{"compound": "EuPd4B4", "space_group": "#86", "method": "PBE+U", "total magnetic moment per atom [μB per atom]": 0.8}
{"compound": "Ni3As4O14", "space_group": "P-1", "method": "PBE+U", "total magnetic moment per atom [μB per atom]": 0.3}